Relaxed structures from a DFT study of atomic H adsorbed on Si-terminated tetragonal MoSi2(112) precovered with 1.8 C6H6 per nm²

They can include metastable forms and reference structures, such as a clean host or a free molecule. Learned potentials proposed many of the starting structures, and made any amorphous part.

A slab (C18H19Mo32Si80), relaxed in rev-vdW-DF2 with the first 64 atoms held:
149
Lattice="12.8556 0 0 -0.0108 12.8556 0 0 0 25" pbc="T T F"
Si 0.033 0.033 6
Si 6.461 0.033 6
Si 3.244 3.247 6
Si 9.672 3.247 6
Si 0.028 6.461 6
Si 6.456 6.461 6
Si 3.239 9.675 6
Si 9.667 9.675 6
Si 4.03 0.817 6.673
Si 10.458 0.817 6.673
Si 0.814 4.031 6.673
Si 7.242 4.031 6.673
Si 4.025 7.245 6.673
Si 10.453 7.245 6.673
Si 0.808 10.459 6.673
Si 7.236 10.459 6.673
Mo 1.63 1.631 7.321
Mo 8.058 1.631 7.321
Mo 4.841 4.845 7.321
Mo 11.269 4.845 7.321
Mo 1.624 8.059 7.321
Mo 8.052 8.059 7.321
Mo 4.836 11.273 7.321
Mo 11.263 11.273 7.321
Si 5.657 2.445 7.968
Si 12.085 2.445 7.968
Si 2.44 5.659 7.968
Si 8.868 5.659 7.968
Si 5.652 8.873 7.968
Si 12.079 8.873 7.968
Si 2.435 12.087 7.968
Si 8.863 12.087 7.968
Si 0.015 0.015 8.641
Si 6.443 0.015 8.641
Si 3.226 3.229 8.641
Si 9.654 3.229 8.641
Si 0.01 6.443 8.641
Si 6.438 6.443 8.641
Si 3.221 9.657 8.641
Si 9.649 9.657 8.641
Mo 4.042 0.829 9.289
Mo 10.47 0.829 9.289
Mo 0.826 4.043 9.289
Mo 7.253 4.043 9.289
Mo 4.037 7.257 9.289
Mo 10.465 7.257 9.289
Mo 0.82 10.471 9.289
Mo 7.248 10.471 9.289
Si 1.642 1.643 9.937
Si 8.069 1.643 9.937
Si 4.853 4.857 9.937
Si 11.281 4.857 9.937
Si 1.636 8.071 9.937
Si 8.064 8.071 9.937
Si 4.847 11.285 9.937
Si 11.275 11.285 9.937
Si 5.639 2.427 10.609
Si 12.066 2.427 10.609
Si 2.422 5.641 10.609
Si 8.85 5.641 10.609
Si 5.633 8.855 10.609
Si 12.061 8.855 10.609
Si 2.417 12.069 10.609
Si 8.845 12.069 10.609
Mo 6.455 0.017 11.233
Mo 0.011 6.443 11.228
Mo 6.441 6.445 11.23
Mo 0.011 0.013 11.262
Mo 3.218 3.224 11.262
Mo 9.652 3.226 11.256
Mo 3.218 9.654 11.255
Mo 9.645 9.663 11.272
Si 10.459 0.803 11.849
Si 4.019 0.824 11.874
Si 0.818 4.022 11.874
Si 7.242 4.026 11.873
Si 4.014 7.25 11.875
Si 10.443 7.244 11.875
Si 7.24 10.447 11.876
Si 0.806 10.455 11.874
Si 8.052 1.654 12.7
Si 1.64 8.068 12.724
Si 8.06 8.074 12.739
Si 1.631 1.634 12.785
Si 4.85 4.858 12.75
Si 11.289 4.857 12.756
Si 4.846 11.294 12.75
Si 11.271 11.257 12.762
Mo 5.627 2.414 13.134
Mo 2.409 5.632 13.135
Mo 8.831 5.633 13.13
Mo 5.616 8.838 13.131
Mo 12.061 8.83 13.13
Mo 2.419 12.057 13.128
Mo 12.048 2.417 13.159
Mo 8.818 12.053 13.175
Si 6.5 0.099 13.818
Si 0.087 6.519 13.816
Si 6.51 6.522 13.811
Si 0.075 0.012 13.855
Si 3.252 3.256 13.874
Si 9.633 3.314 13.87
Si 3.271 9.677 13.866
Si 9.687 9.674 13.878
Si 10.316 0.888 14.284
Si 4.103 0.636 14.479
Si 0.627 4.131 14.475
Si 7.004 4.132 14.481
Si 4.111 7.027 14.482
Si 10.536 7.03 14.476
Si 0.876 10.319 14.466
Si 6.945 10.563 14.489
H 0.881 10.38 15.983
C 4.538 0.262 16.427
C 0.24 4.577 16.419
C 6.649 4.569 16.437
C 10.968 6.626 16.422
C 4.557 6.657 16.436
C 6.556 10.979 16.436
C 5.979 0.529 16.646
C 10.693 5.18 16.648
C 0.517 6.019 16.623
C 6.953 6.005 16.639
C 5.991 6.964 16.639
C 12.393 6.962 16.633
C 11.666 4.244 16.651
C 5.212 4.268 16.678
C 4.258 5.221 16.677
H 1.555 6.336 16.747
C 5.108 10.711 16.654
C 4.179 11.69 16.655
C 6.903 12.399 16.66
H 6.302 1.565 16.775
H 4.926 3.228 16.847
H 11.409 3.194 16.81
H 3.218 4.933 16.845
H 9.658 4.873 16.811
H 7.996 6.303 16.759
H 6.286 8.009 16.76
H 12.661 8.014 16.763
H 4.795 9.677 16.812
H 3.126 11.441 16.807
H 7.957 12.656 16.794
H 3.882 0.951 16.986
H 0.924 3.924 16.989
H 7.326 3.904 17
H 3.891 7.333 17.001
H 10.289 7.286 16.989
H 7.211 10.289 16.995

A slab (C18H19Mo32Si80), relaxed in rev-vdW-DF2 with the first 64 atoms held:
149
Lattice="12.8556 0 0 -0.0108 12.8556 0 0 0 25" pbc="T T F"
Si 0.033 0.033 6
Si 6.461 0.033 6
Si 3.244 3.247 6
Si 9.672 3.247 6
Si 0.028 6.461 6
Si 6.456 6.461 6
Si 3.239 9.675 6
Si 9.667 9.675 6
Si 4.03 0.817 6.673
Si 10.458 0.817 6.673
Si 0.814 4.031 6.673
Si 7.242 4.031 6.673
Si 4.025 7.245 6.673
Si 10.453 7.245 6.673
Si 0.808 10.459 6.673
Si 7.236 10.459 6.673
Mo 1.63 1.631 7.321
Mo 8.058 1.631 7.321
Mo 4.841 4.845 7.321
Mo 11.269 4.845 7.321
Mo 1.624 8.059 7.321
Mo 8.052 8.059 7.321
Mo 4.836 11.273 7.321
Mo 11.263 11.273 7.321
Si 5.657 2.445 7.968
Si 12.085 2.445 7.968
Si 2.44 5.659 7.968
Si 8.868 5.659 7.968
Si 5.652 8.873 7.968
Si 12.079 8.873 7.968
Si 2.435 12.087 7.968
Si 8.863 12.087 7.968
Si 0.015 0.015 8.641
Si 6.443 0.015 8.641
Si 3.226 3.229 8.641
Si 9.654 3.229 8.641
Si 0.01 6.443 8.641
Si 6.438 6.443 8.641
Si 3.221 9.657 8.641
Si 9.649 9.657 8.641
Mo 4.042 0.829 9.289
Mo 10.47 0.829 9.289
Mo 0.826 4.043 9.289
Mo 7.253 4.043 9.289
Mo 4.037 7.257 9.289
Mo 10.465 7.257 9.289
Mo 0.82 10.471 9.289
Mo 7.248 10.471 9.289
Si 1.642 1.643 9.937
Si 8.069 1.643 9.937
Si 4.853 4.857 9.937
Si 11.281 4.857 9.937
Si 1.636 8.071 9.937
Si 8.064 8.071 9.937
Si 4.847 11.285 9.937
Si 11.275 11.285 9.937
Si 5.639 2.427 10.609
Si 12.066 2.427 10.609
Si 2.422 5.641 10.609
Si 8.85 5.641 10.609
Si 5.633 8.855 10.609
Si 12.061 8.855 10.609
Si 2.417 12.069 10.609
Si 8.845 12.069 10.609
Mo 6.458 0.019 11.236
Mo 6.447 6.447 11.234
Mo 0.012 0.022 11.261
Mo 3.221 3.229 11.255
Mo 9.661 3.234 11.269
Mo 0.012 6.442 11.252
Mo 3.215 9.651 11.259
Mo 9.648 9.665 11.267
Si 10.466 0.794 11.848
Si 0.804 4.032 11.842
Si 10.454 7.228 11.836
Si 4.025 0.822 11.868
Si 7.238 4.03 11.868
Si 4.013 7.252 11.868
Si 0.806 10.454 11.864
Si 7.235 10.455 11.872
Si 1.642 1.618 12.746
Si 8.052 1.661 12.7
Si 11.271 4.841 12.749
Si 4.847 4.868 12.747
Si 8.043 8.087 12.701
Si 4.84 11.289 12.742
Si 1.626 8.06 12.779
Si 11.276 11.263 12.777
Mo 5.627 2.415 13.13
Mo 5.615 8.842 13.132
Mo 12.054 8.84 13.139
Mo 2.421 12.057 13.125
Mo 12.049 2.401 13.183
Mo 2.414 5.623 13.157
Mo 8.818 5.631 13.162
Mo 8.815 12.054 13.18
Si 6.496 0.105 13.819
Si 6.495 6.532 13.817
Si 0.067 0.013 13.856
Si 3.294 3.209 13.867
Si 9.612 3.305 13.881
Si 0.021 6.466 13.855
Si 3.249 9.679 13.87
Si 9.635 9.712 13.876
Si 10.24 0.922 14.293
Si 0.853 3.94 14.286
Si 10.326 7.293 14.28
Si 4.103 0.618 14.478
Si 6.933 4.155 14.49
Si 4.098 7.069 14.472
Si 0.811 10.408 14.456
Si 6.908 10.581 14.495
H 0.803 10.468 15.969
C 4.522 0.273 16.433
C 6.571 4.572 16.439
C 4.509 6.686 16.423
C 6.543 10.996 16.447
C 5.961 0.545 16.66
C 5.127 4.286 16.665
C 4.186 5.252 16.654
C 6.893 6.001 16.659
C 5.945 6.973 16.651
C 5.095 10.725 16.672
C 4.165 11.702 16.671
C 6.887 12.417 16.674
H 6.28 1.581 16.793
H 4.827 3.249 16.826
H 3.137 4.979 16.794
H 7.942 6.276 16.788
H 6.251 8.014 16.779
H 4.785 9.69 16.834
H 3.111 11.452 16.824
H 7.94 12.675 16.811
H 3.86 0.965 16.982
H 7.236 3.895 17.001
H 3.842 7.366 16.981
H 7.201 10.306 17.003
H 10.034 5.413 17.276
C 10.867 6.117 17.34
H 12.366 4.564 17.354
C 12.176 5.639 17.383
C 10.623 7.496 17.37
H 9.597 7.872 17.354
C 11.691 8.395 17.437
H 11.503 9.47 17.442
H 1.412 6.168 17.493
C 0.386 6.54 17.457
C 0.145 7.915 17.481
H 0.98 8.616 17.525

A slab (C18H19Mo32Si80), relaxed in rev-vdW-DF2 with the first 64 atoms held:
149
Lattice="12.8556 0 0 -0.0108 12.8556 0 0 0 25" pbc="T T F"
Si 0.033 0.033 6
Si 6.461 0.033 6
Si 3.244 3.247 6
Si 9.672 3.247 6
Si 0.028 6.461 6
Si 6.456 6.461 6
Si 3.239 9.675 6
Si 9.667 9.675 6
Si 4.03 0.817 6.673
Si 10.458 0.817 6.673
Si 0.814 4.031 6.673
Si 7.242 4.031 6.673
Si 4.025 7.245 6.673
Si 10.453 7.245 6.673
Si 0.808 10.459 6.673
Si 7.236 10.459 6.673
Mo 1.63 1.631 7.321
Mo 8.058 1.631 7.321
Mo 4.841 4.845 7.321
Mo 11.269 4.845 7.321
Mo 1.624 8.059 7.321
Mo 8.052 8.059 7.321
Mo 4.836 11.273 7.321
Mo 11.263 11.273 7.321
Si 5.657 2.445 7.968
Si 12.085 2.445 7.968
Si 2.44 5.659 7.968
Si 8.868 5.659 7.968
Si 5.652 8.873 7.968
Si 12.079 8.873 7.968
Si 2.435 12.087 7.968
Si 8.863 12.087 7.968
Si 0.015 0.015 8.641
Si 6.443 0.015 8.641
Si 3.226 3.229 8.641
Si 9.654 3.229 8.641
Si 0.01 6.443 8.641
Si 6.438 6.443 8.641
Si 3.221 9.657 8.641
Si 9.649 9.657 8.641
Mo 4.042 0.829 9.289
Mo 10.47 0.829 9.289
Mo 0.826 4.043 9.289
Mo 7.253 4.043 9.289
Mo 4.037 7.257 9.289
Mo 10.465 7.257 9.289
Mo 0.82 10.471 9.289
Mo 7.248 10.471 9.289
Si 1.642 1.643 9.937
Si 8.069 1.643 9.937
Si 4.853 4.857 9.937
Si 11.281 4.857 9.937
Si 1.636 8.071 9.937
Si 8.064 8.071 9.937
Si 4.847 11.285 9.937
Si 11.275 11.285 9.937
Si 5.639 2.427 10.609
Si 12.066 2.427 10.609
Si 2.422 5.641 10.609
Si 8.85 5.641 10.609
Si 5.633 8.855 10.609
Si 12.061 8.855 10.609
Si 2.417 12.069 10.609
Si 8.845 12.069 10.609
Mo 0.02 0.027 11.234
Mo 6.448 0.016 11.232
Mo 6.442 6.444 11.239
Mo 3.221 3.241 11.277
Mo 9.662 3.232 11.276
Mo 0.025 6.443 11.253
Mo 3.216 9.648 11.261
Mo 9.65 9.652 11.257
Si 10.463 7.22 11.845
Si 4.033 0.814 11.876
Si 10.449 0.813 11.87
Si 0.783 4.05 11.85
Si 7.244 4.017 11.867
Si 4.004 7.257 11.889
Si 0.813 10.449 11.868
Si 7.237 10.451 11.874
Si 1.662 1.605 12.68
Si 8.078 1.635 12.737
Si 4.863 4.852 12.734
Si 1.614 8.071 12.745
Si 8.051 8.085 12.686
Si 4.847 11.27 12.749
Si 11.272 4.836 12.803
Si 11.286 11.279 12.752
Mo 5.636 2.404 13.133
Mo 5.62 8.832 13.141
Mo 12.043 8.846 13.149
Mo 2.409 12.056 13.131
Mo 8.828 12.052 13.131
Mo 12.046 2.385 13.177
Mo 2.403 5.626 13.211
Mo 8.828 5.622 13.157
Si 0.102 0.06 13.817
Si 6.528 0.078 13.815
Si 0.006 6.461 13.836
Si 6.551 6.492 13.81
Si 3.358 3.193 13.908
Si 9.653 3.219 13.885
Si 3.236 9.676 13.877
Si 9.637 9.741 13.878
Si 1.002 3.669 14.272
Si 10.267 7.34 14.288
Si 4.154 0.536 14.491
Si 10.566 0.518 14.492
Si 7.101 4.024 14.484
Si 4.26 6.934 14.494
Si 0.665 10.529 14.467
Si 7.026 10.527 14.481
H 2.599 6.341 14.84
C 11.001 0.123 16.434
C 4.6 0.183 16.446
C 6.713 4.475 16.424
C 4.659 6.592 16.428
C 0.279 10.947 16.415
C 6.684 10.956 16.438
C 7.045 5.902 16.647
C 6.103 6.878 16.645
C 0.544 12.39 16.638
C 6.987 12.389 16.648
C 6.035 0.491 16.65
C 12.424 0.468 16.655
C 5.272 4.194 16.674
C 4.333 5.162 16.684
C 11.707 10.601 16.652
C 5.25 10.65 16.688
C 10.727 11.528 16.656
C 4.293 11.601 16.691
H 6.331 1.534 16.774
H 12.68 1.521 16.792
H 8.097 6.168 16.777
H 6.412 7.917 16.781
H 11.459 9.548 16.809
H 9.694 11.213 16.824
H 1.579 12.714 16.765
H 8.031 12.688 16.766
H 4.97 3.16 16.853
H 3.288 4.902 16.869
H 4.97 9.608 16.854
H 3.255 11.311 16.864
H 10.316 0.773 17.005
H 3.934 0.858 17.011
H 7.382 3.8 16.986
H 4 7.277 16.992
H 0.969 10.295 16.977
H 7.366 10.289 16.994

A slab (C18H19Mo32Si80), relaxed in rev-vdW-DF2 with the first 64 atoms held:
149
Lattice="12.8556 0 0 -0.0108 12.8556 0 0 0 25" pbc="T T F"
Si 0.033 0.033 6
Si 6.461 0.033 6
Si 3.244 3.247 6
Si 9.672 3.247 6
Si 0.028 6.461 6
Si 6.456 6.461 6
Si 3.239 9.675 6
Si 9.667 9.675 6
Si 4.03 0.817 6.673
Si 10.458 0.817 6.673
Si 0.814 4.031 6.673
Si 7.242 4.031 6.673
Si 4.025 7.245 6.673
Si 10.453 7.245 6.673
Si 0.808 10.459 6.673
Si 7.236 10.459 6.673
Mo 1.63 1.631 7.321
Mo 8.058 1.631 7.321
Mo 4.841 4.845 7.321
Mo 11.269 4.845 7.321
Mo 1.624 8.059 7.321
Mo 8.052 8.059 7.321
Mo 4.836 11.273 7.321
Mo 11.263 11.273 7.321
Si 5.657 2.445 7.968
Si 12.085 2.445 7.968
Si 2.44 5.659 7.968
Si 8.868 5.659 7.968
Si 5.652 8.873 7.968
Si 12.079 8.873 7.968
Si 2.435 12.087 7.968
Si 8.863 12.087 7.968
Si 0.015 0.015 8.641
Si 6.443 0.015 8.641
Si 3.226 3.229 8.641
Si 9.654 3.229 8.641
Si 0.01 6.443 8.641
Si 6.438 6.443 8.641
Si 3.221 9.657 8.641
Si 9.649 9.657 8.641
Mo 4.042 0.829 9.289
Mo 10.47 0.829 9.289
Mo 0.826 4.043 9.289
Mo 7.253 4.043 9.289
Mo 4.037 7.257 9.289
Mo 10.465 7.257 9.289
Mo 0.82 10.471 9.289
Mo 7.248 10.471 9.289
Si 1.642 1.643 9.937
Si 8.069 1.643 9.937
Si 4.853 4.857 9.937
Si 11.281 4.857 9.937
Si 1.636 8.071 9.937
Si 8.064 8.071 9.937
Si 4.847 11.285 9.937
Si 11.275 11.285 9.937
Si 5.639 2.427 10.609
Si 12.066 2.427 10.609
Si 2.422 5.641 10.609
Si 8.85 5.641 10.609
Si 5.633 8.855 10.609
Si 12.061 8.855 10.609
Si 2.417 12.069 10.609
Si 8.845 12.069 10.609
Mo 9.666 3.233 11.235
Mo 9.65 9.662 11.229
Mo 0.019 0.022 11.27
Mo 6.441 0.014 11.257
Mo 3.227 3.234 11.254
Mo 0.015 6.441 11.265
Mo 6.432 6.439 11.259
Mo 3.221 9.665 11.259
Si 4.017 0.82 11.846
Si 0.819 4.009 11.844
Si 4.018 7.242 11.827
Si 10.458 0.813 11.87
Si 7.234 4.035 11.867
Si 10.45 7.244 11.872
Si 0.807 10.447 11.872
Si 7.232 10.463 11.87
Si 8.066 1.652 12.746
Si 11.26 4.87 12.691
Si 8.059 8.076 12.743
Si 4.849 11.258 12.744
Si 11.269 11.29 12.713
Si 1.632 1.631 12.762
Si 4.849 4.833 12.764
Si 1.615 8.07 12.772
Mo 8.838 5.629 13.132
Mo 12.035 8.855 13.132
Mo 8.836 12.056 13.131
Mo 5.634 2.406 13.153
Mo 12.035 2.411 13.178
Mo 2.4 5.623 13.16
Mo 5.627 8.837 13.156
Mo 2.406 12.051 13.162
Si 9.708 3.316 13.817
Si 9.722 9.744 13.818
Si 6.519 0.001 13.872
Si 0.006 0.052 13.868
Si 3.241 3.243 13.855
Si 6.493 6.433 13.873
Si 12.832 6.532 13.875
Si 3.212 9.7 13.858
Si 4.092 0.679 14.291
Si 0.62 4.125 14.289
Si 4.007 7.197 14.266
Si 10.147 0.934 14.497
Si 7.321 3.848 14.476
Si 10.179 7.363 14.481
Si 7.336 10.257 14.476
Si 0.59 10.563 14.481
H 0.693 10.557 15.996
C 9.777 1.361 16.443
C 7.738 3.491 16.428
C 9.82 7.784 16.436
C 7.777 9.913 16.427
C 9.179 3.766 16.65
C 10.159 9.21 16.648
C 9.219 10.19 16.636
C 8.331 1.088 16.677
C 7.398 2.063 16.674
C 10.117 2.784 16.663
C 8.376 7.511 16.675
C 7.444 8.486 16.673
H 8.024 0.054 16.847
H 6.347 1.81 16.833
H 11.17 3.046 16.795
H 9.495 4.804 16.776
H 8.07 6.476 16.84
H 6.393 8.232 16.831
H 11.212 9.476 16.777
H 9.534 11.229 16.758
H 10.437 0.677 17.003
H 7.08 4.182 16.983
H 10.483 7.102 16.995
H 7.121 10.603 16.986
H 1.622 8.546 17.091
H 0.279 6.454 17.245
C 3.518 7.512 17.214
C 2.12 7.579 17.187
H 4.103 8.434 17.176
C 4.161 6.271 17.333
C 1.371 6.406 17.267
H 1.423 4.251 17.44
C 3.407 5.1 17.408
C 2.013 5.168 17.374
H 5.252 6.224 17.371
H 3.906 4.131 17.489

A slab (C18H18Mo32Si80), relaxed in rev-vdW-DF2 with the first 64 atoms held:
148
Lattice="12.8556 0 0 -0.0108 12.8556 0 0 0 25" pbc="T T F"
Si 0.033 0.033 6
Si 6.461 0.033 6
Si 3.244 3.247 6
Si 9.672 3.247 6
Si 0.028 6.461 6
Si 6.456 6.461 6
Si 3.239 9.675 6
Si 9.667 9.675 6
Si 4.03 0.817 6.673
Si 10.458 0.817 6.673
Si 0.814 4.031 6.673
Si 7.242 4.031 6.673
Si 4.025 7.245 6.673
Si 10.453 7.245 6.673
Si 0.808 10.459 6.673
Si 7.236 10.459 6.673
Mo 1.63 1.631 7.321
Mo 8.058 1.631 7.321
Mo 4.841 4.845 7.321
Mo 11.269 4.845 7.321
Mo 1.624 8.059 7.321
Mo 8.052 8.059 7.321
Mo 4.836 11.273 7.321
Mo 11.263 11.273 7.321
Si 5.657 2.445 7.968
Si 12.085 2.445 7.968
Si 2.44 5.659 7.968
Si 8.868 5.659 7.968
Si 5.652 8.873 7.968
Si 12.079 8.873 7.968
Si 2.435 12.087 7.968
Si 8.863 12.087 7.968
Si 0.015 0.015 8.641
Si 6.443 0.015 8.641
Si 3.226 3.229 8.641
Si 9.654 3.229 8.641
Si 0.01 6.443 8.641
Si 6.438 6.443 8.641
Si 3.221 9.657 8.641
Si 9.649 9.657 8.641
Mo 4.042 0.829 9.289
Mo 10.47 0.829 9.289
Mo 0.826 4.043 9.289
Mo 7.253 4.043 9.289
Mo 4.037 7.257 9.289
Mo 10.465 7.257 9.289
Mo 0.82 10.471 9.289
Mo 7.248 10.471 9.289
Si 1.642 1.643 9.937
Si 8.069 1.643 9.937
Si 4.853 4.857 9.937
Si 11.281 4.857 9.937
Si 1.636 8.071 9.937
Si 8.064 8.071 9.937
Si 4.847 11.285 9.937
Si 11.275 11.285 9.937
Si 5.639 2.427 10.609
Si 12.066 2.427 10.609
Si 2.422 5.641 10.609
Si 8.85 5.641 10.609
Si 5.633 8.855 10.609
Si 12.061 8.855 10.609
Si 2.417 12.069 10.609
Si 8.845 12.069 10.609
Mo 6.453 0.017 11.233
Mo 6.442 6.446 11.23
Mo 0.012 6.453 11.233
Mo 0.015 0.014 11.255
Mo 3.219 3.221 11.264
Mo 9.654 3.226 11.256
Mo 3.218 9.656 11.256
Mo 9.654 9.662 11.275
Si 10.462 0.802 11.849
Si 0.794 10.463 11.848
Si 4.018 0.822 11.872
Si 0.82 4.018 11.872
Si 7.244 4.025 11.873
Si 4.02 7.246 11.873
Si 10.441 7.245 11.872
Si 7.237 10.448 11.871
Si 8.052 1.655 12.7
Si 4.848 4.852 12.744
Si 1.649 8.052 12.701
Si 1.633 1.633 12.796
Si 11.292 4.856 12.753
Si 8.069 8.074 12.753
Si 4.849 11.294 12.755
Si 11.26 11.268 12.762
Mo 5.627 2.414 13.134
Mo 2.411 5.628 13.135
Mo 8.833 5.629 13.131
Mo 5.624 8.836 13.131
Mo 12.047 2.421 13.152
Mo 12.049 8.823 13.168
Mo 2.412 12.047 13.153
Mo 8.815 12.056 13.167
Si 6.504 0.092 13.815
Si 0.09 6.503 13.817
Si 6.514 6.516 13.81
Si 0.038 0.037 13.854
Si 3.25 3.253 13.881
Si 9.639 3.316 13.874
Si 3.309 9.64 13.874
Si 9.659 9.667 13.884
Si 10.291 0.906 14.289
Si 0.897 10.29 14.288
Si 4.121 0.631 14.476
Si 0.633 4.119 14.475
Si 7.008 4.127 14.481
Si 4.125 7.009 14.482
Si 10.54 6.988 14.488
Si 6.989 10.542 14.486
C 4.559 0.248 16.421
C 0.257 4.551 16.422
C 6.657 4.565 16.438
C 10.973 6.586 16.431
C 4.57 6.657 16.439
C 6.596 10.975 16.431
C 6.001 0.524 16.633
C 0.525 5.994 16.636
C 6.965 5.998 16.64
C 12.396 6.929 16.65
C 6.006 6.961 16.639
C 6.932 12.4 16.646
C 11.685 4.208 16.658
C 5.221 4.267 16.687
C 10.707 5.138 16.657
C 4.268 5.222 16.688
C 5.15 10.701 16.658
C 4.214 11.674 16.657
H 6.318 1.562 16.757
H 11.435 3.156 16.817
H 9.673 4.825 16.822
H 1.561 6.316 16.762
H 8.01 6.293 16.758
H 6.304 8.005 16.757
H 12.656 7.983 16.782
H 4.843 9.666 16.823
H 3.164 11.417 16.818
H 7.984 12.666 16.774
H 4.932 3.228 16.86
H 3.229 4.937 16.861
H 3.905 0.933 16.986
H 0.947 3.899 16.985
H 7.334 3.897 16.999
H 10.289 7.24 16.999
H 3.907 7.338 17.001
H 7.255 10.296 16.999
